DFT results

Compound  Symmetry  System  Functional  Remark  Result
zinc-blende SiGe  F-43m  B on Ge's site next to a vacancy of Si, an ordered alloy, charge 0, spin 1/2, about Cs symmetry, nucleus: Si with 4 Ge at 2.40 to 2.41 Å, 2.4 Å from the atom with the most spin, mean of 2 alike  PBEsol on HSE06 geometries  -  Voronoi atomic spin population ρ 0.040 electrons
monoclinic HfO₂  P2₁/c  W dopant on a Hf site, charge -2, spin 1, about C1 symmetry, nucleus: Hf with 7 O at 2.04 to 2.32 Å, 2.87 Å from the atom with the most spin  hybrid DFT (HSE06)  this charge is never the stable one  Voronoi atomic spin population ρ -0.069 electrons; s-orbital spin population in the atom's PAW sphere -0.001 electrons; PAW-sphere p spin population of the atom -0.001 electrons; d-orbital spin population in the atom's PAW sphere -0.055 electrons
4H-SiC  -  P dopant on a C site paired with H at an interstitial site, 4H polytype, charge +1, spin 1/2, on the hexagonal site of C, about Cs symmetry, nucleus: Si with 3 C at 1.85 to 1.86 Å, 1 H at 1.95 Å and 1 P at 2.16 Å, 1.95 Å from the atom with the most spin  PBEsol on HSE06 geometries  this charge is never the stable one  Voronoi atomic spin population ρ 0.044 electrons
diamond cubic Si  Fd3̄m  Al substitutional paired with a S substitutional, charge 0, spin 1/2, about Cs symmetry, nucleus: Si with 4 Si at 2.35 to 2.36 Å, 5.77 Å from the atom with the most spin, mean of 2 alike  r2SCAN on HSE06 geometries  -  Voronoi atomic spin population ρ 0.018 electrons
beta-Si₃N₄  -  Mn dopant on a Si site, charge 0, spin 3/2, about Cs symmetry, nucleus: Si with 4 N at 1.73 to 1.75 Å, 3.1 Å from the atom with the most spin, mean of 2 alike  hybrid DFT (HSE06)  -  Voronoi atomic spin population ρ 0.008 electrons; s-orbital spin population in the atom's PAW sphere 0.003 electrons; PAW-sphere p spin population of the atom 0.005 electrons; d-orbital spin population in the atom's PAW sphere 0.001 electrons
low quartz (SiO₂)  -  As dopant on a Si site, charge 0, spin 1/2, about C2 symmetry, nucleus: Si with 4 O at 1.60 to 1.62 Å, 4.55 Å from the atom with the most spin, mean of 2 alike  r2SCAN on HSE06 geometries  this charge is never the stable one  Voronoi atomic spin population ρ 0.000 electrons